{"compound": "non-crystalline Sn18.5Zn11.1Zr7.4O63", "method": "r²SCAN with HSE06's shift", "remark": "a learned potential made the glass", "refractive index (633 nm)": 2.080}
{"compound": "amorphous Ge46Sb16Te38", "method": "r²SCAN with HSE06's shift", "remark": "a learned potential made the glass; this method failed a lab check: Tauc gap, between like materials", "computed Tauc-plot optical bandgap [eV]": 0.318}
{"compound": "non-crystalline GaSbTe (atomic ratio Ga:Sb:Te = 14:25:61)", "method": "r²SCAN+rVV10", "remark": "a learned potential made the glass", "mass density (ρ) [g/cm^3]": 5.675, "elastic modulus [GPa]": 21.7, "mean coordination number (MCN)": 2.82, "average bond length [Å]": 2.801, "E_form [eV atom⁻¹]": -0.104}
{"compound": "amorphous Sb51Se49", "method": "r²SCAN with HSE06's shift", "remark": "a learned potential made the glass", "refractive index (1550 nm)": 4.108}
{"compound": "non-crystalline SiC0.515 (2.208 g/cm3)", "method": "r²SCAN+rVV10", "remark": "a learned potential made the glass", "elastic modulus [GPa]": 130, "average bond length [Å]": 2.077, "E_form [eV atom⁻¹]": 0.332, "hydrostatic stress (compression positive) [GPa]": -6.2}
{"compound": "non-crystalline Al30.3Ba6.1Hf4O59.6", "method": "r2SCAN meta-GGA", "remark": "a learned potential made the glass", "DC dielectric constant": 10.4}
{"compound": "amorphous Si68Ca32 oxide", "method": "r²SCAN+rVV10", "remark": "a learned potential made the glass", "mass density (ρ) [g/cm^3]": 2.616, "elastic modulus [GPa]": 66.9, "mean cationic coordination number ⟨CN⟩": 4.61, "average bond length [Å]": 1.934, "E_form [eV atom⁻¹]": -3.12}
{"compound": "amorphous Hf52Ti37Ta11 oxide", "method": "r2SCAN meta-GGA", "remark": "a learned potential made the glass", "DC dielectric constant": 21.5}
{"compound": "non-crystalline InAsPSe (atomic ratio In:As:P:Se = 8:10:7:75)", "method": "r²SCAN with HSE06's shift", "remark": "a learned potential made the glass", "refractive index (1550 nm)": 2.750}
{"compound": "amorphous Ge10Te58Se32", "method": "r²SCAN with HSE06's shift", "remark": "a learned potential made the glass; this method failed a lab check: Tauc gap, between like materials", "computed Tauc-plot optical bandgap [eV]": 0.683}
{"compound": "amorphous Zn60In35Sn5 oxide", "method": "r2SCAN meta-GGA", "remark": "a learned potential made the glass", "DC dielectric constant": 13.6}
{"compound": "non-crystalline Hf20.9Sr8.3Si6.9O63.9", "method": "r²SCAN+rVV10", "remark": "a learned potential made the glass", "mass density (ρ) [g/cm^3]": 6.914, "elastic modulus [GPa]": 103, "mean cationic coordination number ⟨CN⟩": 5.99, "average bond length [Å]": 2.180, "E_form [eV atom⁻¹]": -3.52}
{"compound": "non-crystalline Hf17.6Ta8.3Al7.3O66.8", "method": "r2SCAN meta-GGA", "remark": "a learned potential made the glass", "DC dielectric constant": 16.0}
{"compound": "amorphous Zr41Hf37Ge22 oxide", "method": "r2SCAN meta-GGA", "remark": "a learned potential made the glass", "DC dielectric constant": 18.1}
{"compound": "non-crystalline GeSbSe (atomic ratio Ge:Sb:Se = 50:6:44)", "method": "r²SCAN+rVV10", "remark": "a learned potential made the glass", "mass density (ρ) [g/cm^3]": 4.942, "elastic modulus [GPa]": 35.1, "mean coordination number (MCN)": 3.07, "average bond length [Å]": 2.509, "E_form [eV atom⁻¹]": -0.0778}
{"compound": "non-crystalline SiN0.587 (2.482 g/cm3)", "method": "r2SCAN meta-GGA", "remark": "a learned potential made the glass", "DC dielectric constant": 11.7}
{"compound": "amorphous In66Zn19Sn15 oxide", "method": "r2SCAN meta-GGA", "remark": "a learned potential made the glass", "DC dielectric constant": 14.9}
{"compound": "non-crystalline Sn22.5In7.3Hf4.8O65.5", "method": "r²SCAN with HSE06's shift", "remark": "a learned potential made the glass", "refractive index (633 nm)": 2.086}
{"compound": "non-crystalline InSi2Te7", "method": "r²SCAN with HSE06's shift", "remark": "a learned potential made the glass; this method failed a lab check: Tauc gap, between like materials", "computed Tauc-plot optical bandgap [eV]": 1.02}
{"compound": "non-crystalline GeSbSe (atomic ratio Ge:Sb:Se = 22:29:49)", "method": "r²SCAN with HSE06's shift", "remark": "a learned potential made the glass", "refractive index (1550 nm)": 3.693}
{"compound": "non-crystalline La19.4Ti17.2O63.4", "method": "r²SCAN+rVV10", "remark": "a learned potential made the glass", "mass density (ρ) [g/cm^3]": 5.315, "elastic modulus [GPa]": 95.4, "mean cationic coordination number ⟨CN⟩": 6.38, "average bond length [Å]": 2.273, "E_form [eV atom⁻¹]": -3.61}
{"compound": "amorphous B53C20Si20O7 at 2.024 g/cm³", "method": "r²SCAN+rVV10", "remark": "a learned potential made the glass", "elastic modulus [GPa]": 133, "average bond length [Å]": 1.798, "E_form [eV atom⁻¹]": 0.0807, "hydrostatic stress (compression positive) [GPa]": -3.9}
{"compound": "non-crystalline In38.4Mg2O59.6", "method": "r²SCAN+rVV10", "remark": "a learned potential made the glass", "mass density (ρ) [g/cm^3]": 6.720, "elastic modulus [GPa]": 102, "mean cationic coordination number ⟨CN⟩": 5.55, "average bond length [Å]": 2.157, "E_form [eV atom⁻¹]": -1.81}
{"compound": "non-crystalline Zn4.9Hf2.1Si1.7Te26.2O65", "method": "r²SCAN+rVV10", "remark": "a learned potential made the glass", "mass density (ρ) [g/cm^3]": 5.536, "elastic modulus [GPa]": 48.9, "mean cationic coordination number ⟨CN⟩": 4.21, "average bond length [Å]": 1.961, "E_form [eV atom⁻¹]": -1.41}
{"compound": "non-crystalline Y15.4Nb9.9Zr8.9O65.8", "method": "r²SCAN+rVV10", "remark": "a learned potential made the glass", "mass density (ρ) [g/cm^3]": 5.145, "elastic modulus [GPa]": 115, "mean cationic coordination number ⟨CN⟩": 6.36, "average bond length [Å]": 2.173, "E_form [eV atom⁻¹]": -3.52}
{"compound": "non-crystalline In14.2Sn13.4Al9.7O62.7", "method": "r2SCAN meta-GGA", "remark": "a learned potential made the glass", "DC dielectric constant": 14.4}
{"compound": "non-crystalline Si23.4Ba14.9O61.7", "method": "r2SCAN meta-GGA", "remark": "a learned potential made the glass", "DC dielectric constant": 9.01}
{"compound": "non-crystalline Si23.6Ta8.3O68.1", "method": "a learned potential", "mass density (ρ) [g/cm^3]": 3.433, "number density [atoms/nm³]": 63.49, "mean cationic coordination number": 4.291}
{"compound": "non-crystalline Si22.9Mg13.3B1.9O61.9", "method": "r²SCAN+rVV10", "remark": "a learned potential made the glass", "mass density (ρ) [g/cm^3]": 2.534, "elastic modulus [GPa]": 74.7, "mean cationic coordination number ⟨CN⟩": 4.19, "average bond length [Å]": 1.770, "E_form [eV atom⁻¹]": -2.94}
{"compound": "non-crystalline Bi26Ge11.7O62.3", "method": "r²SCAN+rVV10", "remark": "a learned potential made the glass", "mass density (ρ) [g/cm^3]": 7.509, "elastic modulus [GPa]": 50.4, "mean cationic coordination number ⟨CN⟩": 5.04, "average bond length [Å]": 2.175, "E_form [eV atom⁻¹]": -1.49}
{"compound": "non-crystalline GeTeSe (atomic ratio Ge:Te:Se = 40:38.4:21.6)", "method": "HSE06 hybrid DFT", "remark": "a learned potential made the glass", "computed energy gap excluding band tails [eV]": 1.42}
{"compound": "non-crystalline Si–Al–Y–O–N (24.9 at.% Si, 6.4 at.% Al, 6.4 at.% Y, 48.6 at.% O and 13.7 at.% N)", "method": "r2SCAN meta-GGA", "remark": "a learned potential made the glass", "DC dielectric constant": 7.56}